First-principles data

Compound	System	Functional	Remark	Minimum energy thermochemically required for the reaction at 0 K [eV]
the gas-phase dissociative electron attachment e⁻ + S3 → S2⁻ + S	parent molecule: trisulfur	B2GP-PLYP-D3(BJ)//ωB97X-D3(BJ)	not checked against measurements	0.92
F⁻ formation from gaseous SiF3(OSiH3) by electron-induced ion-pair dissociation, leaving SiF2(OSiH3)⁺	-	ωB97M-V//ωB97X-D3(BJ)	not checked against measurements	11.48
gas-phase dissociative electron attachment e⁻ + SiEt(OMe)3 → SiEt(OMe)2 + OCH3⁻	-	PBE0-D3(BJ)//ωB97X-D3(BJ)	not checked against measurements	3.55
gas-phase electron-impact dissociative ionization e + H2SO4 → SO2(OH)⁺ + OH + 2e	parent molecule: sulfuric acid	ωB97M-V//ωB97X-D3(BJ)	not checked against measurements	13.41
the gas-phase dissociative ionization e⁻ + InHCl → InH + Cl⁺ + 2 e⁻	-	B2GP-PLYP-D3(BJ)//ωB97X-D3(BJ)	not checked against measurements	15.54
gas-phase dissociative electron attachment e⁻ + Zr(CH2Ph)Cl3 → ZrCl3 + CH2Ph⁻	-	B2GP-PLYP-D3(BJ)//ωB97X-D3(BJ)	not checked against measurements	2.03
gas-phase ion-pair formation e⁻ + HfMe(OMe) → HfMe⁺ + OCH3⁻ + e⁻	-	r2SCAN-D4//ωB97X-D3(BJ)	not checked against measurements	9.78
gas-phase dissociative ionization e⁻ + Si(CH2SiMe3)(OMe)3 → Si(CH2SiMe3)(OMe)2⁺ + OCH3 + 2 e⁻	-	ωB97M-V//ωB97X-D3(BJ)	not checked against measurements	10.69
gas-phase dissociative electron attachment e⁻ + LiCp → Li⁻ + Cp	-	B2GP-PLYP-D3(BJ)//ωB97X-D3(BJ)	not checked against measurements	3.22
gas-phase dissociative ionization e⁻ + SnMe3(CH2tBu) → SnMe2(CH2tBu)⁺ + CH3 + 2 e⁻	-	r2SCAN-D4//ωB97X-D3(BJ)	not checked against measurements	8.77
gas-phase reaction e + CHF2I → CHFI + F⁺ + 2e	-	CCSD(T)//ωB97X-D3(BJ)	-	22.26
gas-phase dissociative ionization e⁻ + Cu(acac)(C2H4) → Cu(C2H4)⁺ + acac + 2 e⁻	acac: acetylacetonato	PBE0-D3(BJ)//ωB97X-D3(BJ)	not checked against measurements	10.59
dissociative electron attachment to gas-phase CuF(OH) forming OH⁻ and CuF	-	PBE0-D3(BJ)//ωB97X-D3(BJ)	not checked against measurements; the double hybrid and the other functionals disagree	1.35
gas-phase DEA channel SiF3(NCO) + e⁻ → SiF3⁻ + NCO	-	CCSD(T)//ωB97X-D3(BJ)	not checked against measurements	3.15
gas-phase EI fragmentation AlClI + e⁻ → [AlCl]⁺ + I + 2e⁻	-	ωB97M-V//ωB97X-D3(BJ)	not checked against measurements	10.62
dissociative electron capture by gaseous ZnClI to give ZnI + Cl⁻	-	B2GP-PLYP-D3(BJ)//ωB97X-D3(BJ)	not checked against measurements	0.73